Computed values

MnP-type nickel monosilicide (Pnma), +2% equibiaxial strain in (001), other strain components zero | r2SCAN meta-GGA | mean density of states in a window of roughly ±0.2 eV centred on EF: 0.244 states/eV per atom | strain energy per atom: 12.66 meV per atom | direction-averaged in-plane stress σip (positive for tension): 8.063 GPa
orthorhombic AlMo₃ (Immm), sheared by +3% between the [010] and [001] axes | r2SCAN meta-GGA | mean density of states in a window of roughly ±0.2 eV centred on EF: 0.714 states/eV per atom | ⟨vF⟩: 3.941 10⁵ m/s | strain energy per atom: 3.314 meV per atom | shear stress: 2.279 GPa
tetragonal NiPd₂Si₆ (I4/mmm) | r2SCAN meta-GGA | mean density of states in a window of roughly ±0.2 eV centred on EF: 0.298 states/eV per atom
rhombohedral trinickel disulphide, -1.6% [112̄0] uniaxial strain | WC | mean density of states in a window of roughly ±0.2 eV centred on EF: 0.380 states/eV per atom | strain energy per atom: 1.731 meV per atom | tension-positive uniaxial stress: -2.641 GPa
hexagonal ordered Co₂Ge₀.₅Si₀.₅ (P6̄m2), at a pressure of 2.5 GPa | GGA-PBE | mean density of states in a window of roughly ±0.2 eV centred on EF: 0.952 states/eV per atom
monoclinic PtVS₄ (P2/m), at a pressure of 6 GPa | GGA-PBEsol | mean density of states in a window of roughly ±0.2 eV centred on EF: 0.433 states/eV per atom | spin polarization near the Fermi level: 68.64 % | highest spin magnetic moment among all atomic sites: 1.059 μ_B
trigonal Ta₂NbO₆ (P3̄m1), biaxially strained by -1.2% in the (0001) plane | revPBE | mean density of states in a window of roughly ±0.2 eV centred on EF: 0.706 states/eV per atom
tetragonal PtNiPdFe (P4/mmm) | r2SCAN meta-GGA | mean density of states in a window of roughly ±0.2 eV centred on EF: 0.575 states/eV per atom | spin polarization near the Fermi level: -50.09 % | highest spin magnetic moment among all atomic sites: 3.331 μ_B
orthorhombic ordered Zr₀.₅Ti₀.₅C (Pmmn) | GGA-PBE | mean density of states in a window of roughly ±0.2 eV centred on EF: 0.151 states/eV per atom
tetragonal NiPdZr₂ (P4/mmm) | WC | mean density of states in a window of roughly ±0.2 eV centred on EF: 1.192 states/eV per atom | ⟨vF⟩: 3.532 10⁵ m/s
MgHfSc2 (Pmm2), at 8 GPa | SCAN | mean density of states in a window of roughly ±0.2 eV centred on EF: 1.155 states/eV per atom
trigonal Zr₃CN₂ (P3̄m1) | GGA-PBEsol | mean density of states in a window of roughly ±0.2 eV centred on EF: 0.309 states/eV per atom
trigonal VTiBa₂S₆ (P3̄m1), biaxially strained by +2.25% in the (0001) plane | GGA-PBEsol (remark: doubtful) | mean density of states in a window of roughly ±0.2 eV centred on EF: 0.349 states/eV per atom | strain energy per atom: 6.977 meV per atom
tetragonal NbFePb₂O₆ (P4/mmm), -0.8% [001] uniaxial strain | DFT-LDA | mean density of states in a window of roughly ±0.2 eV centred on EF: 0.337 states/eV per atom | spin polarization near the Fermi level: -48.98 % | highest spin magnetic moment among all atomic sites: 2.699 μ_B; vs experimental value: unstrained PbFe0.5Nb0.5O3 (alloy, rhombohedral perovskite, R3): ordered moment 2.55 μB (polycrystal, for Fe, 4.2 K, neutron diffraction)
orthorhombic NiPdCoFe (Pmmm), +3% equibiaxial strain in (100), other strain components zero | GGA-PBEsol | mean density of states in a window of roughly ±0.2 eV centred on EF: 0.784 states/eV per atom | spin polarization near the Fermi level: -59.11 % | highest spin magnetic moment among all atomic sites: 2.913 μ_B | strain energy per atom: 27.77 meV per atom | direction-averaged in-plane stress σip (positive for tension): 11.77 GPa
trigonal NiCo₂Ir (P3m1) | LAK | mean density of states in a window of roughly ±0.2 eV centred on EF: 0.769 states/eV per atom | spin polarization near the Fermi level: -62.00 % | highest spin magnetic moment among all atomic sites: 2.079 μ_B
cubic SnNiCu₂ (F4̄3m) | GGA-PBE | mean density of states in a window of roughly ±0.2 eV centred on EF: 0.387 states/eV per atom | ⟨vF⟩: 8.467 10⁵ m/s | modulus of rigidity (Hill average): 25.63 GPa | Hill-averaged Young's modulus: 72.29 GPa | elastic constant C11: 138.1 GPa | elastic constant C12: 132.8 GPa
trigonal Nb₂ZrN₃ (P3̄m1), at the lattice parameters of TaNb₂N₃ | GGA-PBE | mean density of states in a window of roughly ±0.2 eV centred on EF: 0.428 states/eV per atom
tetragonal Pt₄BC (I4/mmm) | WC | mean density of states in a window of roughly ±0.2 eV centred on EF: 0.315 states/eV per atom
monoclinic CdPtHf₄ (C2/m) | TPSS | mean density of states in a window of roughly ±0.2 eV centred on EF: 0.605 states/eV per atom
rhombohedral AlInNSb (R3m), at the lattice parameters of InGaNSb | SCAN | mean density of states in a window of roughly ±0.2 eV centred on EF: 0.214 states/eV per atom
MgAlCH (P4/mmm), -0.75% uniaxial strain along [110] | r2SCAN meta-GGA | mean density of states in a window of roughly ±0.2 eV centred on EF: 0.065 states/eV per atom | strain energy per atom: 0.283 meV per atom | tension-positive uniaxial stress: -1.154 GPa
orthorhombic Hf₂ZrSi₂Ge (Cmmm), at a pressure of 15 GPa | rev-vdW-DF2 | mean density of states in a window of roughly ±0.2 eV centred on EF: 0.395 states/eV per atom
Ta4PBr (P4mm) | GGA-PBE | mean density of states in a window of roughly ±0.2 eV centred on EF: 0.640 states/eV per atom